{"formula": "cubic yttrium sesquioxide", "case": "pair made of substitutional Ge on the Y site and an Y vacancy, charge-state-specific ground-state geometry", "xc": "DFT-HSE06", "remark": "not checked against measurements", "relaxation volume at charge -2, Fermi level at the top of the valence band [Å3]": 5.3, "relaxation volume for q = -2, EF at the CBM [Å3]": -4.0, "(dE_f/dε_∥)_min over orientations, (001) biaxial strain, tension positive, q = -2, EF = E_VBM [meV/%]": -126, "maximum dE_f/dε over defect orientations for biaxial tensile strain in the (001) plane, q = -2, EF at the VBM [meV/%]": 2, "strain derivative of the defect formation energy for uniaxial stress along [110] (tensile strain positive), charge state -2, EF at the VBM, minimum over defect orientations [meV/%]": -142, "max ∂E_form/∂ε for [110] uniaxial stress, tension positive, maximum taken over orientations, charge state q = -2, εF = VBM [meV/%]": 93}
{"formula": "tetragonal hafnium(IV) silicate", "sg": "I41/amd", "case": "Ta interstitial, lowest-energy state along the hop path", "xc": "DFT-r2SCAN", "remark": "a rival form or path lies close; not checked against measurements", "relaxation volume at charge +2, Fermi level at the top of the valence band [Å3]": 15.0, "relaxation volume for q = +2, EF at the CBM [Å3]": 22.9}
{"formula": "trigonal Al3Cu2", "sg": "P-3m1", "case": "rearranged defect that replaces one Cu with Cl", "xc": "DFT-r2SCAN", "ΔV_rel, 180-site supercell [Å3]": 15.0, "shortest defect–Al distance [Å]": 2.23}
{"formula": "bixbyite diindium trioxide", "sg": "Ia-3", "case": "pair made of substitutional Ga on the In site and the F interstitial, charge-state-specific ground-state geometry", "xc": "DFT-HSE06", "remark": "not checked against measurements", "relaxation volume in charge state 0 [Å3]": -0.2}